Calculated properties

Formula & System & Functional & Remark & Result \\
\hline
amorphous In-Zn mixed oxide with a molar In-to-Zn ratio of 1:5 & In atom (bonded to 6 O; 2.54 Å from the defect) at interstitial H (charge -1; as H on metal; nearest metals Zn at 1.7 Å, Zn at 1.9 Å, In at 2.5 Å, Zn at 2.6 Å and Zn at 2.7 Å) & LAK on r2SCAN geometries & such values missed their lab check, which had only other elements; a learned potential made the glass; usually not the lowest form at this charge & ¹¹⁵In quadrupolar coupling constant C_Q 117 MHz \\
amorphous oxide with a metal composition of In:Ga:Zn = 3:1:1 & In atom (bonded to 5 O; to 6 O without the defect; 2.33 Å from the defect) at an O vacancy (charge +2; the missing O was bonded to 3 In; nearest metals In at 2.1 Å, In at 2.2 Å, In at 2.3 Å, In at 3.2 Å and In at 3.3 Å) & HSE06 on r2SCAN geometries & such values missed their lab check, which had only other elements; a learned potential made the glass & ¹¹⁵In quadrupolar coupling constant C_Q -255 MHz \\
amorphous oxide with a metal composition of In:Ga:Zn = 1:1:4 & In atom (bonded to 4 O; to 5 O without the defect; 3.71 Å from the defect) at an O vacancy (charge +2; the missing O was bonded to 4 Zn; nearest metals Zn at 2.0 Å, Zn at 2.1 Å, Zn at 2.2 Å, Zn at 2.8 Å and Zn at 3.3 Å) & HSE06 on r2SCAN geometries & such values missed their lab check, which had only other elements; a learned potential made the glass; the sign means little, as η is near 1 & ¹¹⁵In quadrupolar coupling constant C_Q 237 MHz \\
amorphous In-Ga mixed oxide with a molar In-to-Ga ratio of 1:1 & In atom (bonded to 5 O; 2.94 Å from the defect) at interstitial H (charge +1; as a hydroxyl; nearest metals In at 2.7 Å, In at 2.7 Å, In at 2.9 Å, Ga at 2.9 Å and In at 3.0 Å) & r2SCAN & such values missed their lab check, which had only other elements; a learned potential made the glass; the sign means little, as η is near 1 & ¹¹⁵In quadrupolar coupling constant C_Q 82 MHz; electric-field-gradient (EFG) asymmetry η 0.90 \\
amorphous In-Zn mixed oxide with a molar In-to-Zn ratio of 1:1 & In atom (bonded to 5 O at 2.09 to 2.16 Å), pristine, quenched model 3 & r2SCAN with semicore states & such values missed their lab check, which had only other elements; a learned potential made the glass & ¹¹⁵In quadrupolar coupling constant C_Q 317 MHz \\
low-density a-InGaZnO$_{4}$ (ρ = 5.24 g/cm³) & In atom (bonded to 6 O; 2.69 Å from the defect) at an O vacancy (charge +2; the missing O was bonded to 1 In and 2 Ga; nearest metals Ga at 1.9 Å, Ga at 2.2 Å, In at 2.7 Å, Ga at 3.2 Å and Zn at 3.5 Å) & LAK on r2SCAN geometries & such values missed their lab check, which had only other elements; a learned potential made the glass & ¹¹⁵In quadrupolar coupling constant C_Q 312 MHz \\
amorphous oxide with a metal composition of In:Ga:Zn = 2:1:1 & In atom (bonded to 5 O; 3.34 Å from the defect) at interstitial H (charge +1; as a hydroxyl; nearest metals Zn at 2.4 Å, Ga at 2.5 Å, In at 2.6 Å, In at 2.7 Å and In at 2.7 Å) & HSE06 on r2SCAN geometries & such values missed their lab check, which had only other elements; a learned potential made the glass & ¹¹⁵In quadrupolar coupling constant C_Q 209 MHz \\
amorphous In$_{2}$O$_{3}$ (a-In$_{2}$O$_{3}$) & In atom (neighbours O at 2.09, 2.12, 2.14, 2.17 and 2.20 Å; nearest metal In at 3.09 Å; 2.15 Å from the defect) at an O vacancy (charge +2; the missing O was bonded to 3 In; nearest metals In at 2.2 Å, In at 2.6 Å, In at 2.7 Å, In at 3.4 Å and In at 3.7 Å) & r2SCAN & such values missed their lab check, which had only other elements; a learned potential made the glass; includes a lasting rearrangement of the glass & ¹¹⁵In quadrupolar coupling constant C_Q 308 MHz; electric-field-gradient (EFG) asymmetry η 0.54 \\
amorphous oxide with a metal composition of In:Ga:Zn = 2:1:3 & In atom (neighbours O at 2.05, 2.12, 2.13, 2.17 and 2.22 Å; nearest metal Zn at 2.92 Å; 2.35 Å from the defect) at an O vacancy (charge +2; the missing O was bonded to 2 In and 1 Zn; nearest metals Zn at 2.1 Å, In at 2.2 Å, In at 2.3 Å, In at 3.3 Å and Zn at 3.5 Å) & HSE06 on r2SCAN geometries & such values missed their lab check, which had only other elements; a learned potential made the glass & ¹¹⁵In quadrupolar coupling constant C_Q 359 MHz; electric-field-gradient (EFG) asymmetry η 0.56 \\
amorphous In-Zn mixed oxide with a molar In-to-Zn ratio of 5:1 & In atom (neighbours O at 2.07, 2.10, 2.11, 2.23 and 2.36 Å; nearest metal In at 3.10 Å; 1.95 Å from the defect) at an O vacancy (charge +2; the missing O was bonded to 2 In and 1 Zn; nearest metals In at 1.9 Å, Zn at 2.0 Å, In at 2.2 Å, In at 3.0 Å and In at 3.2 Å) & HSE06 on r2SCAN geometries & such values missed their lab check, which had only other elements; a learned potential made the glass; the structure isn't a minimum in HSE06; the sign means little, as η is near 1 & ¹¹⁵In quadrupolar coupling constant C_Q 296 MHz; electric-field-gradient (EFG) asymmetry η 0.98 \\
amorphous In-Ga-Zn oxide (In:Ga:Zn = 4:1:1) & In atom (bonded to 6 O at 2.06 to 2.42 Å), defect-free, quenched sample 3 & r2SCAN & such values missed their lab check, which had only other elements; a learned potential made the glass & ¹¹⁵In quadrupolar coupling constant C_Q 320 MHz; electric-field-gradient (EFG) asymmetry η 0.88 \\
amorphous oxide with a metal composition of In:Ga:Zn = 3:1:2 & In atom (bonded to 6 O at 2.14 to 2.37 Å), pristine, quenched model 5 & r2SCAN & such values missed their lab check, which had only other elements; a learned potential made the glass; the sign means little, as η is near 1 & ¹¹⁵In quadrupolar coupling constant C_Q -183 MHz; electric-field-gradient (EFG) asymmetry η 0.94 \\